Calculated properties

When a neutral Tl interstitial in HgTl2F2 in I4/mmm (25-atom cell) is calculated with r2SCAN, the largest shift of a host atom is 1.209 Å.
When the neutral Ga_i defect in InGa7P2As6 in Cmm2, No. 35 (32-atom supercell) is calculated with r2SCAN, the largest shift of a host atom is 0.197 Å.
When the neutral B_i defect in Sc2GeSe in R-3m, No. 166 (28-atom supercell) is calculated with r2SCAN, the largest shift of a host atom is 0.437 Å.
We ran r2SCAN on a neutral C interstitial in WP2 in C2/m (36-atom cell) and found that its largest shift of a host atom is 0.689 Å.
When a neutral H interstitial in SrPtO3 in Cmcm (30-atom cell) is calculated with r2SCAN, the largest shift of a host atom is 0.240 Å.
When the neutral Sn_i defect in SnSi4CGe4 in I-4m2, No. 119 (50-atom supercell) is calculated with PBEsol, the largest shift of a host atom is 2.789 Å.
We ran r2SCAN on the neutral Vac_O defect (site 2 of 3) in La2CoPtO6 in P21/c, No. 14 (40-atom supercell) and found that its largest shift of a host atom is 0.308 Å.
When the neutral Te_i defect in Zn5SSe2Te2 in Cm, No. 8 (30-atom supercell) is calculated with r2SCAN, the largest shift of a host atom is 1.421 Å.
When the neutral O_i defect in CuAl4 in I4/mmm, No. 139 (25-atom supercell) is calculated with r2SCAN, the largest shift of a host atom is 0.146 Å.
When the neutral S_i defect in Pb6SSe4Te in P1, No. 1 (36-atom supercell) is calculated with PBEsol, the largest shift of a host atom is 0.896 Å.
We ran r2SCAN on the neutral O_i defect in RuIr3O8 in Immm, No. 71 (24-atom supercell) and found that its largest shift of a host atom is 0.656 Å.
We ran r2SCAN on the neutral H_i defect in Sc4AuSe3 in P2/c, No. 13 (32-atom supercell) and found that its largest shift of a host atom is 0.142 Å.
When the neutral Cu_i defect in SnSi11 in P31m, No. 157 (36-atom supercell) is calculated with r2SCAN, the largest shift of a host atom is 0.071 Å.
When the neutral B_i defect in Sr2CaCu2 in P4/mbm, No. 127 (30-atom supercell) is calculated with r2SCAN, the largest shift of a host atom is 0.483 Å.
When the neutral Zr_i defect in HfZr3N2 in P-3m1, No. 164 (36-atom supercell) is calculated with r2SCAN, the largest shift of a host atom is 0.274 Å.
When a neutral B interstitial in Pt8Ag in I4/mmm (27-atom cell) is calculated with r2SCAN, the largest shift of a host atom is 0.283 Å.